Calculated properties

[r2SCAN+rVV10] otherwise clean GaP(110), reaction CH3* + H* → CH4(g) (recombinative desorption) at two bonded surface atoms (Ga-CH3 and P-H), 1.25 nm² cell: C-H distance at the transition state (a bond that the reaction forms) = 1.58 Å, Ga-C distance at the transition state (a bond that the reaction breaks) = 2.12 Å, P-H distance at the transition state (a bond that the reaction breaks) = 1.71 Å, lower bound on the transition state's imaginary frequency = 1146 cm-1